Computed values

| compound | symmetry | system | functional | remark | result |
|---|---|---|---|---|---|
| AuTeH | #2 | - | SCAN+rVV10 | - | density of states within about 0.4 eV of the Fermi level 0.124 states/eV per atom |
| NbFe<sub>2</sub>Pd | #123 | neutral niobium antisite on the iron site, supercell of 32 atoms | r²SCAN | - | density of states within about 0.4 eV of the Fermi level 0.667 states/eV per atom; spin polarisation near the Fermi level -61.98 %; net spin moment of the cell 25.1 μB; largest spin moment on one atom 2.569 μB |
| PtIn5 | P21/m | (100) surface, 12.5 Å film | GGA-PBEsol | - | density of states within about 0.4 eV of the Fermi level 0.432 states/eV per atom |
| triclinic CuWO<sub>4</sub> | - | silver replacing tungsten, on 1 of 4 sublattice sites | GGA-PBEsol | not the ground state; doubtful: the moment doesn't fit the electron count, so bands are partly filled on this k-mesh | density of states within about 0.4 eV of the Fermi level 0.413 states/eV per atom; spin polarisation near the Fermi level -10.74 %; net spin moment of the cell 1.936 μB; largest spin moment on one atom 0.601 μB |
| ScV<sub>3</sub>B<sub>8</sub> | #191 | - | r²SCAN | - | density of states within about 0.4 eV of the Fermi level 0.295 states/eV per atom |
| Ba<sub>3</sub>CaNi | #166 | cobalt replacing nickel, on 1 of 7 sublattice sites | GGA-PBEsol | - | density of states within about 0.4 eV of the Fermi level 0.918 states/eV per atom |
| MoVS<sub>3</sub>Se | #25 | bismuth replacing sulfur (site 2 of 3), on 1 of 12 sublattice sites | HISS | - | density of states within about 0.4 eV of the Fermi level 0.310 states/eV per atom |
| RuGa<sub>2</sub>Al<sub>6</sub> | #157 | neutral nitrogen in an interstitial position, supercell of 27 atoms | r²SCAN | - | density of states within about 0.4 eV of the Fermi level 0.273 states/eV per atom |
| Sc2C | P-3m1 | Ca substituting for Sc, 1 in 18 | vdW-DF2 | - | density of states within about 0.4 eV of the Fermi level 0.853 states/eV per atom |
| Pt<sub>5</sub>PbSi | #123 | neutral lead self-interstitial, supercell of 28 atoms | r2SCAN+rVV10 | - | density of states within about 0.4 eV of the Fermi level 0.330 states/eV per atom |
| SnSTe | #11 | - | r²SCAN | - | density of states within about 0.4 eV of the Fermi level 0.252 states/eV per atom |
| Ti<sub>2</sub>InN | #160 | neutral boron in an interstitial position, supercell of 28 atoms | HSE12 | - | density of states within about 0.4 eV of the Fermi level 0.332 states/eV per atom |
| V<sub>7</sub>Ir | #139 | neutral vacant iridium site, supercell of 32 atoms | r²SCAN | - | density of states within about 0.4 eV of the Fermi level 1.104 states/eV per atom |
| BaSrRhGe | #160 | - | rev-vdW-DF2 | - | density of states within about 0.4 eV of the Fermi level 0.909 states/eV per atom |
| Ba<sub>2</sub>SrPd<sub>9</sub> | #12 | neutral strontium self-interstitial, supercell of 36 atoms | r2SCAN+SOC | - | density of states within about 0.4 eV of the Fermi level 0.537 states/eV per atom |
| Ba<sub>3</sub>Nb<sub>4</sub>O<sub>12</sub> | #229 | neutral vacant oxygen site, supercell of 38 atoms | GGA-PBEsol | doubtful | density of states within about 0.4 eV of the Fermi level 0.255 states/eV per atom |
| skutterudite RhP<sub>3</sub> | - | neutral argon in an interstitial position, supercell of 32 atoms | r2SCAN+SOC | - | density of states within about 0.4 eV of the Fermi level 0.118 states/eV per atom |
| Ca3Cu2O5 | Immm | F substituting for O (site 3 of 3), 10% F | r²SCAN | doubtful: the average over energy may be far from the value at the Fermi level itself, and can even change the other way | density of states within about 0.4 eV of the Fermi level 0.179 states/eV per atom |
| MgNiP | #129 | aluminum replacing magnesium, on 1 of 16 sublattice sites | HSE | - | density of states within about 0.4 eV of the Fermi level 0.330 states/eV per atom |
| WRu<sub>2</sub>Al | #225 | neutral vacant ruthenium site, supercell of 32 atoms | SG4 | - | density of states within about 0.4 eV of the Fermi level 0.886 states/eV per atom |
| NbW<sub>3</sub>S<sub>3</sub>Se<sub>5</sub> | #6 | arsenic replacing sulfur (site 2 of 3), on 1 of 6 sublattice sites | r2SCAN+rVV10 | - | density of states within about 0.4 eV of the Fermi level 0.372 states/eV per atom |
| Ta4InSnC2 | Amm2 | - | BEEF-vdW | - | density of states within about 0.4 eV of the Fermi level 0.460 states/eV per atom |
| Pd<sub>12</sub>AuSn<sub>3</sub> | #123 | cobalt replacing palladium (site 2 of 5), on 1 of 24 sublattice sites | r²SCAN | - | density of states within about 0.4 eV of the Fermi level 0.636 states/eV per atom; spin polarisation near the Fermi level -6.85 %; net spin moment of the cell 2.434 μB; largest spin moment on one atom 2.127 μB |
| Ta<sub>4</sub>V<sub>2</sub>C<sub>3</sub> | #156 | neutral vacant carbon site (site 2 of 3), supercell of 36 atoms | GGA-PBEsol | - | density of states within about 0.4 eV of the Fermi level 0.575 states/eV per atom |